Calculated properties

According to r²SCAN ΔSCF on r²SCAN+rVV10 geometries, a surface Hf atom (bonded to 6 O, and to C of the adsorbate; 1.4 Å below the adsorbate-free surface's top heavy atom) beside intact adsorbed Pt(MeCp)Me3 on clean monoclinic HfO2(-111) surface (surface concentration Γ = 0.76 nm⁻²) (remark: its lab check passed, but had no case like this; its calibration, in a metal, may not carry over; less sure for a transition metal in a compound) has an E_B(Hf 4f7/2) (adsorbate-free surface E_vac = 0, calibrated to one experimental line) of 21.65 eV.